Calculated properties

rev-vdW-DF2 predicts that rhombohedral Lu2BiPO6 (#160) (remark: doubtful) has a hole mass (harmonic mean over directions) of 5.407 m_e.
r2SCAN meta-GGA predicts that monoclinic BSiGeP (#9) has a hole mass (harmonic mean over directions) of 0.256 m_e, a highest zone-centre vibration of the computed cell of 757.1 cm⁻¹ and an energy of mixing from BSi2P and BGe2P in the I-42d structure of 0.741 meV/atom.
r2SCAN meta-GGA predicts that monoclinic Cu2CdGeS3Te (#8) has a volume of 21.8 Å³ per atom.
DFT-LDA gives tetragonal KTiF2BrCl (#139) a net magnetic moment of 0.17 μB per atom.